First-principles data

Al-terminated γ-TiAl(110) slab with Si in a subsurface interstitial position, indices of the four-atom cell, 1.5 Si atoms/nm², most stable site 2.15 to 5 Å deep by rev-vdW-DF2 (remark: this method missed its lab check on pure metals; a whole plane shifted sideways, so it may depend on the slab's size; metastable, as a structure with a displaced host atom lies over 1 eV lower; reference state: metastable, as a structure with a displaced host atom lies lower) => energy relative to the adsorbed state Si* 2.86 eV